Calculated properties

Task: estimate the r2SCAN+rVV10 result for a free-standing (210) film of 16 cation layers cut from rock salt (Fm-3m) MgO (2×1 cell, with 2 HF taken up on each face per 39 Å² cell) (remark: not checked against measurements).
Answer: σ$_{surf}$ along the 8.37 Å cell vector (tension-positive convention) 0.84 N/m, diagonal component of the surface stress tensor perpendicular to the 8.37 Å lattice vector (tension taken as positive) -0.12 N/m and shear surface stress along the 8.37 Å cell edge (absolute value) 0.00 N/m